compound  space group  case  method  result
ZnGe2SiTe2  R3m  sheet, 2 layers  DFT-LDA  cleavage energy 0.5 J m⁻²
rock-salt PbTe  Fm3̄m, no. 225  V_Te⁰ defect, Te-rich case, periodic cell with 32 atoms  DFT (PBEsol)  formation enthalpy 2.0 eV